Calculated properties

* Te grain-boundary diffusion in fcc Rh along the Σ5 (310)[001] symmetric tilt boundary: DFT-r2SCAN (remark: this method missed its lab check) activation energy including any defect formation (along [1-30]) 1.87 eV
* wurtzite AlN (space group P6₃mc, no. 186), S-Sc pair (S_N–Sc_Al), charge 0, spin 1/2, about Cs symmetry, nucleus: N with 4 Al at 1.87 to 1.91 Å, 5.34 Å from the atom with the most spin: r²SCAN on HSE06 geometries quadrupole coupling eQVzz/h of ¹⁴N 0.36 MHz, net spin on the atom (in its Voronoi cell) 0.006 electrons
* bixbyite In₂O₃ (space group Ia3̄, no. 206), Ag-on-In substitution, charge -1, spin 1/2, on the In site with 6 O at a mean 2.19 Å, about C2 symmetry, nucleus: In with 6 O at 2.14 to 2.24 Å, 3.77 Å from the atom with the most spin, mean of 2 alike: PBEsol on HSE06 geometries (remark: the isotropic part lacks core polarization) isotropic ¹¹⁵In hyperfine coupling a -4.89 MHz, axial ¹¹⁵In hyperfine coupling b (A∥ = a + 2b) 2.00 MHz
* gaseous ScH(OiPr)2, name: hydridodiisopropoxoscandium: ωB97X-D3(BJ) Hirshfeld charge on the Sc atom 0.72 e, Hirshfeld charge on the lone H on the central Sc -0.25 e, Hirshfeld charge on each isopropoxo ligand -0.23 e
* AbC/BcA-stacked PtSSe over ZrS₂ (Se, Pt and S planes from the bottom up), atomic planes listed from the bottom, A/B/C for anions, layers strained to share one in-plane unit cell: r²SCAN+rVV10 (remark: not checked against measurements) energy relative to AbC AbC stacking 16.35 meV per unit cell, interlayer spacing between the facing atomic planes 3.148 Å, electrostatic potential step (vacuum above minus below) -657.8 mV, interlayer shear mode of rigid layers 14.1 cm-1, interlayer breathing mode of rigid layers 32.8 cm-1, electron transfer from the lower layer to the upper -2.13 ×10¹² cm⁻²
* monoclinic HfO₂, Sr-Ti pair (Sr_Hf–Ti_Hf), ground-state structure at each charge state q: DFT-r2SCAN (remark: the pair may not be bound; the supercell may bias an open shell's anisotropy; not checked against measurements) slope of the formation energy with tensile biaxial strain in the (001) plane (charge -3, Fermi level at the valence band top) -290 meV/%, slope of the formation energy with tensile strain under uniaxial stress along [100] (charge -3, Fermi level at the valence band top) -202 meV/%
* gas-phase abstraction Cu(P(CH3)3)Cp + NH2 → Cu(P(CH2)(CH3)2)Cp + NH3: ωB97M-V//ωB97X-D3(BJ) Eckart tunneling factor at the highest transition state (100 °C) 1, Eckart tunneling factor at the highest transition state (200 °C) 1, Eckart tunneling factor at the highest transition state (300 °C) 1, Eckart tunneling factor at the highest transition state (400 °C) 1
* amorphous InGaZnO4, reaction In-O + H2 → In-H + H-O of one molecule with one In-O bond, at one 2.2 Å bond picked for a low transition state, with the attacked In bonded to 5 O, and the leaving O to 2 Zn and 2 In at angles of 103°, 104° and 105° to the bond: r²SCAN on r²SCAN+rVV10 geometries (remark: barely checked against measurements; a learned potential made the glass; other bonds change too; probably about 0.2 eV too low, to judge by coupled cluster on molecules; the search is unsure in glasses with a metal; reducing the cations instead may be far more favourable; next to no barrier is left with zero-point energy) activation barrier (from the molecule's lowest state beside the bond) 0.04 eV
* α-Ge, B-O pair (B_Ge–Oᵢ), at the measured lattice, charge -1, C1 but nearly Cs symmetry, local vibrational mode: the 5th highest of 5: DFT-r2SCAN share of the mode's kinetic energy (on a Ge 1.78 Å from the defect's O) 0.20, share of the mode's kinetic energy (on the defect's O) 0.14, share of the mode's kinetic energy (on a nearby Ge) 0.14, share of the mode's kinetic energy (on a Ge 2.18 Å from the defect's B, the higher in share of 2 such) 0.07, share of the mode's kinetic energy (on a Ge 2.18 Å from the defect's B, the lower in share of 2 such) 0.07
* a single F adatom on Ag(100): DFT-PBEsol (remark: the same calculation in r2SCAN+rVV10 missed its lab check on barriers) hopping diffusion barrier in the easiest direction 0.129 eV
* GaP (F-43m) with S on 6.25% of the P sites (1.5×10²¹ cm⁻³), periodic array of neutral dopants, at the undoped r2SCAN lattice, no spin-orbit coupling: HSE06 on r²SCAN geometries (remark: not checked against measurements) number of free electrons per dopant 1, calculated band gap of the undoped host 2.263 eV
* the aqueous cleavage of the Si-Si bond of Si(OH)F-Si on an edge of a ten-atom cage cut from silicon and capped with H, as on a (100) face (a cluster model of silicon) by NH2O⁻, 3 further explicit waters, etchant at 1 mol/L, associative path: LC-ωPBE-D3(BJ)/SMD//B3LYP-D4 (remark: this method missed its lab check) Gibbs energy of the reactant complex relative to the separated reactants (25 °C) -28.2 kJ/mol, Gibbs energy of the first transition state relative to the separated reactants (Si-O forms and H transfer, 25 °C) -8.8 kJ/mol, Gibbs energy of the first intermediate relative to the separated reactants (adduct, 25 °C) -37.4 kJ/mol, Gibbs energy of the second transition state relative to the separated reactants (Si-Si breaks, 25 °C) -3.8 kJ/mol, Gibbs energy of the second intermediate relative to the separated reactants (with the bond broken and a new group on the center, 25 °C) -10.0 kJ/mol, Gibbs energy of the third transition state relative to the separated reactants (H transfer, 25 °C) -10.1 kJ/mol